* V_O + H near the interface of a-SiO₂ on a-InGaZnO₄ (model 2), d_int = 5.7 Å (in a-SiO₂, from interface #2): hybrid DFT (HSE06) (remark: one site in one model) spin-only total magnetic moment of the supercell, charge state +1 0.00 μ_B, nearest-neighbour distance of the H atom (H–Si), q = +1 1.466 Å, net atomic charge on the H atom from IAO population analysis, charge state +1 -0.16 e
* Si(100)-(2×1), with one H on each dimer atom, Al atom (bonded to H and 3 Cl) of intact adsorbed AlCl3, coverage 0.85 per nm²: r2SCAN ΔSCF on r2SCAN+rVV10 geometries (remark: its lab check passed, but had no case like this; its calibration, in a metal, may not carry over) Al 2p3/2 BE (vs. E_vac of the adsorbate-free surface, one-point calibration to experiment) 79.86 eV
* the product complex of the gas-phase ligand exchange TaCl5 + Al(CH3)3 → Ta(CH3)Cl4 + Al(CH3)2Cl, singlet: ωB97M-V//ωB97X-D3(BJ) (remark: not checked against measurements) ΔH_298 with respect to the isolated reactants -127.2 kJ mol⁻¹
* clean bixbyite In₂O₃(111), reaction In* + SiBr4(g) → [1 Si in In's place, with 1 Br adsorbed]* + InBr3(g) at a top In atom (originally bonded to 5 O), 1.78 nm^2 surface supercell: ωB97M-V//r2SCAN+rVV10 (remark: not checked against measurements) calculated reaction energy of the conversion reaction -3.16 eV
* ZB indium arsenide, substitutional Sc impurity at the In site, zero net charge: DFT (r2SCAN) (remark: the host's gap nearly or wholly closes in this functional) onsite force constant Φii of the scandium atom along any direction 8.8 eV/Å²
* reaction MoCp2* → Mo(cyclo[CCHCHCHCH])(Cp)* + H* on Mo(111): harmonic transition-state theory on optB88-vdW//rev-vdW-DF2 (remark: the same calculation in rev-vdW-DF2 missed its lab check on barriers) log10(k1/s⁻¹), forward step, T = 200 °C 7.4, log10(k1/s⁻¹), forward step, T = 300 °C 8.5, log10(k1/s⁻¹), forward step, T = 400 °C 9.3, log10 kb (s⁻¹ per site, unit coverages) at 300 °C 5.9
* dried amorphous SiO2, with strained, exposed Si and 1.4 free OH per nm², O atom (bonded to C, and to Si of the surface) of intact adsorbed MeCHO, coverage 0.69 per nm²: HSE06 ΔSCF on r2SCAN+rVV10 geometries (remark: its lab check passed, but had no case like this; one small patch, and a learned potential made the glass; the surface is metastable, as it has a lower form; at best metastable, as a reacted form is lower; less sure, as electrons probably drifted into a level that the hole pulls down) O 1s BE (vs. E_vac of the adsorbate-free surface, one-point calibration to experiment) 540.74 eV, O 1s CLS relative to the substrate component 2.58 eV
* m-hafnia, substitutional W impurity at the Hf site, defects of charge +2, no scattering by free electrons or holes, mean over crystal directions: r2SCAN + T-matrix and Boltzmann transport (remark: this method missed its lab check on dopants that give free carriers; the defect's scattering is probably a little low; the change in the bonds probably reaches beyond the atoms calculated; the host's anharmonic force constants fit less well than usual) defect concentration for a 10% reduction in lattice thermal conductivity at 300 K 1.4e+20 cm^-3